Computed values

Formula  Space group  Functional  Remark  Result
Hf3ScAs2  #115  r²SCAN  -  volumetric mass density 10.73 g/cm³; average distance from each atom to its closest neighbor 2.753 Å; mean nearest-neighbour (NN) distance of scandium for a coordination number of 5 2.743 Å; mean nearest-neighbour (NN) distance of hafnium for a coordination number of 5 2.792 Å
Hf4TaNb2C7  #8  r²SCAN  -  volumetric mass density 11.66 g/cm³; average distance from each atom to its closest neighbor 2.258 Å; length of lattice vector a 10.71 Å; cell length b 3.221 Å; unit-cell parameter c 9.668 Å; β (conventional cell) 95.81 deg
Ta3TeS  #63  r2SCAN+D3(BJ)  -  volumetric mass density 11.27 g/cm³; average distance from each atom to its closest neighbor 2.621 Å; length of lattice vector a 4.739 Å; cell length b 18.35 Å; unit-cell parameter c 4.761 Å; mean nearest-neighbour (NN) distance of tellurium for a coordination number of 5 2.948 Å
Hf4Ni2AsP  P-1  r²SCAN  -  volumetric mass density 11.74 g/cm³; average distance from each atom to its closest neighbor 2.483 Å; length of lattice vector a 6.333 Å; cell length b 6.341 Å; unit-cell parameter c 7.548 Å; mean nearest-neighbour (NN) distance of phosphorus for a coordination number of 2 2.301 Å
Sn4SeS3Te4  Cm  r2SCAN+rVV10  -  volumetric mass density 5.621 g/cm³; average distance from each atom to its closest neighbor 2.728 Å; length of lattice vector a 12.52 Å; cell length b 8.071 Å; unit-cell parameter c 8.214 Å; β (conventional cell) 124.3 deg
Sn6AsP2Se6  #12  rev-vdW-DF2  -  volumetric mass density 5.891 g/cm³; average distance from each atom to its closest neighbor 2.743 Å; length of lattice vector a 6.818 Å; cell length b 11.81 Å; unit-cell parameter c 9.541 Å; β (conventional cell) 103.8 deg
K4Ca4As3P  I4mm  HSE06  -  volumetric mass density 2.394 g/cm³; average distance from each atom to its closest neighbor 3.040 Å; length of lattice vector a 7.202 Å; unit-cell parameter c 15.31 Å; mean nearest-neighbour (NN) distance of arsenic for a coordination number of 5 3.023 Å; mean nearest-neighbour (NN) distance of phosphorus for a coordination number of 5 2.970 Å
Y2TaNbO8  #5  HSE06  -  volumetric mass density 6.573 g/cm³; average distance from each atom to its closest neighbor 1.951 Å; length of lattice vector a 6.989 Å; cell length b 10.96 Å; unit-cell parameter c 5.054 Å; β (conventional cell) 130.8 deg
ordered BaAs1.5P1.5  #8  HSE06  -  volumetric mass density 4.647 g/cm³; average distance from each atom to its closest neighbor 2.545 Å; length of lattice vector a 11.88 Å; cell length b 7.889 Å; unit-cell parameter c 4.904 Å; β (conventional cell) 113.0 deg
Sn4Hf3ZrS12  #6  r²SCAN  -  volumetric mass density 5.005 g/cm³; average distance from each atom to its closest neighbor 2.550 Å; length of lattice vector a 9.401 Å; cell length b 3.711 Å; unit-cell parameter c 14.13 Å; β (conventional cell) 90.13 deg
HfZr2S5Te  #1  HSE06+D3  -  volumetric mass density 4.797 g/cm³; average distance from each atom to its closest neighbor 2.575 Å; length of lattice vector a 6.400 Å; cell length b 6.400 Å; unit-cell parameter c 7.326 Å; mean nearest-neighbour (NN) distance of hafnium for a coordination number of 6 2.591 Å
Pt2AgS3  #164  r²SCAN  -  volumetric mass density 8.778 g/cm³; average distance from each atom to its closest neighbor 2.422 Å; length of lattice vector a 7.096 Å; unit-cell parameter c 5.156 Å; mean nearest-neighbour (NN) distance of sulfur for a coordination number of 3 2.364 Å
Pb4Sn4S4TeSe3  #8  r²SCAN  doubtful: the cells may differ in a second way, such as a distortion that only some of them made, so their differences needn't come from the stated change  volumetric mass density 6.631 g/cm³; average distance from each atom to its closest neighbor 2.837 Å; mean nearest-neighbour (NN) distance of selenium for a coordination number of 6 3.079 Å; mean nearest-neighbour (NN) distance of tellurium for a coordination number of 6 3.177 Å
Sc4Nb4BiAs3  #38  r²SCAN  -  volumetric mass density 7.019 g/cm³; average distance from each atom to its closest neighbor 2.798 Å; length of lattice vector a 5.597 Å; cell length b 5.598 Å; unit-cell parameter c 14.88 Å; mean nearest-neighbour (NN) distance of bismuth for a coordination number of 9 2.891 Å
MgYZn2In  F222  r²SCAN  -  volumetric mass density 5.710 g/cm³; average distance from each atom to its closest neighbor 2.661 Å; length of lattice vector a 6.019 Å; cell length b 11.43 Å; unit-cell parameter c 18.21 Å; mean nearest-neighbour (NN) distance of yttrium for a coordination number of 16 3.405 Å
VAsTe  #71  r²SCAN  -  volumetric mass density 7.041 g/cm³; average distance from each atom to its closest neighbor 2.622 Å; mean nearest-neighbour (NN) distance of vanadium for a coordination number of 9 2.777 Å